Computed values

When Ti₂NbC in #12 is calculated with r2SCAN, the percent a-axis strain at 1% volumetric strain is 0.30, the percent change in lattice parameter b per 1% change in volume is 0.28 and the percent change in lattice parameter c per 1% change in volume is 0.41.